We ran PBEsol on MgTiRh6B (F-43m) and found that its total magnetic moment per atom is 0.00 μB per atom. We ran r²SCAN on TlCrCl3 (C2/c) and found that its total magnetic moment per atom is 0.00 μB per atom. When Cu2GeTe3 (copper germanium telluride) (Cc, no. 9) is calculated with r²SCAN, the total magnetic moment per atom is 0.00 μB per atom. When Ru2O5 (C2/c) is calculated with PBE0, the total magnetic moment per atom is 0.00 μB per atom.